{"compound": "Fd-3m Si_(1−x)Mn_x with x = 0.781% (3.9×10²⁰ substitutional Mn atoms per cm³)", "system": "periodically repeated neutral impurity with -43m point symmetry, at the pure host's r2SCAN lattice constants", "method": "DFT (r2SCAN)", "remark": "not checked against measurements", "mean nearest-neighbor distance of Mn [Å]": 2.416, "displacement of Mn from the lattice site [Å]": 0.00, "magnetic moment per dopant [μB]": 3, "mean nearest-neighbor distance of the replaced atom in the undoped host [Å]": 2.357}